First-principles data

Compound; Space group; System; Method; Remark; Result
trigonal Zr6MnS2; No. 157; neutral Mn on the S site (MnS), 27-atom supercell; r2SCAN meta-GGA; doubtful; net spin magnetization integrated over the cell 7.839 μ_B
AlAs; -; Cu atom occupying an Al lattice site (CuAl), substituted fraction x = 1/16; DFT (PBEsol); doubtful: the moment doesn't fit the electron count, so bands are partly filled on this k-mesh; "net spin magnetization integrated over the cell 0.884 μ_B; largest on-site spin moment 0.158 μ_B"
Rb2K2HgP2; R-3m; Al substituting for Hg, 1 in 4; r2SCAN meta-GGA; doubtful: the moment doesn't fit the electron count, so bands are partly filled on this k-mesh; "net spin magnetization integrated over the cell 0.749 μ_B; largest on-site spin moment 0.033 μ_B"
monoclinic Na2Ga2SSe3; No. 5; neutral Ga monovacancy (VGa), 48-atom supercell; PBEsol+D3; -; "net spin magnetization integrated over the cell 1 μ_B; largest on-site spin moment 0.339 μ_B"
ramsdellite-type TiO2; -; P atom occupying a Ti lattice site (PTi), substituted fraction x = 1/8; optPBE-vdW; -; "net spin magnetization integrated over the cell 0.992 μ_B; largest on-site spin moment 0.598 μ_B"
monoclinic CsCuCdSe2; No. 12; neutral Cu monovacancy (VCu), 30-atom supercell; r2SCAN+D4; -; "net spin magnetization integrated over the cell 0.995 μ_B; largest on-site spin moment 0.102 μ_B"
tetragonal PtS; No. 84; Co atom occupying a Pt lattice site (CoPt) (site 3 of 3), doped with 12.5% cobalt; r2SCAN+rVV10; -; "net spin magnetization integrated over the cell 1 μ_B; largest on-site spin moment 1.122 μ_B"
monoclinic Ca3V2O8; No. 12; Co atom occupying a vanadium lattice site (Co_V), substituted fraction x = 1/8; DFT (PBEsol); -; "net spin magnetization integrated over the cell 4 μ_B; largest on-site spin moment 2.178 μ_B"
tetragonal PbSe2; No. 140; vanadium atom occupying a Pb lattice site, doped with 25% vanadium; DFT (PBEsol); doubtful: the moment doesn't fit the electron count, so bands are partly filled on this k-mesh; "net spin magnetization integrated over the cell 1.459 μ_B; largest on-site spin moment 1.520 μ_B"
orthorhombic MgZn2SSe2; No. 44; As atom occupying a Se lattice site (AsSe) (next to 4 Zn), substituted fraction x = 1/10; SCAN+rVV10; -; "net spin magnetization integrated over the cell 1 μ_B; largest on-site spin moment 0.237 μ_B"
orthorhombic Tl2Au4S3; No. 59; neutral Tl monovacancy (VTl), 36-atom supercell; DFT-LDA; doubtful; "net spin magnetization integrated over the cell 0.007 μ_B; largest on-site spin moment 0.002 μ_B"
tetragonal Cd8PS5Te2; No. 111; widely separated impurity pair; DFT-LDA; doubtful; net spin magnetization integrated over the cell 0.000 μ_B
orthorhombic AgCu2PS4; No. 31; Ir atom occupying an Ag lattice site (IrAg), substituted fraction x = 1/4; DFT-LDA; -; "net spin magnetization integrated over the cell 1.987 μ_B; largest on-site spin moment 0.782 μ_B"
BiSbSeTe2; Cm; Sn substituting for Bi (next to 3 Se and 3 Te), 1 in 6; HSE06 hybrid DFT; doubtful: a missing or small moment may come from starting with too little spin, or none; "net spin magnetization integrated over the cell 0.000 μ_B; largest on-site spin moment 0.000 μ_B"
tetragonal Ga5As4Sb; No. 82; neutral As self-interstitial (As_i), 40-atom supercell; r2SCAN+D4; -; "net spin magnetization integrated over the cell 1 μ_B; largest on-site spin moment 0.258 μ_B"
trigonal V3MnGa2C2; No. 156; neutral H interstitial (H_i), 32-atom supercell; DFT (PBEsol); doubtful; net spin magnetization integrated over the cell 6.543 μ_B